transition-state theory on rev-vdW-DF2//r²SCAN+rVV10 (no better than guessing on published processes) predicts that the initial uptake of RuO4 after the inhibitor (dimethylamino)dimethyl(octyl)silane (100 Pa; a layer with a one-molecule gap in each cell wherever it stays, which leaves SiOCH with none) on bare Cu(111) against SiOCH (modelled by methylated amorphous SiO2 with 2.8 Si-CH3 and 1.4 OH per nm²) (at 10 Pa precursor) (remark: this method missed its lab check on sticking probabilities; first steps on ideal surfaces, not a film's selectivity; one patch of a glass that a learned potential made; the slab may have a lower form; this approach missed its lab check on selectivity; uptake on Cu(111) may be too high; uptake on SiOCH may be too low) has a log10 of the Cu(111)/SiOCH uptake rate ratio at 150 °C of 13.8, a log10 of the Cu(111)/SiOCH uptake rate ratio at 250 °C of 11.9 and a log10 of the Cu(111)/SiOCH uptake rate ratio at 350 °C of 10.6.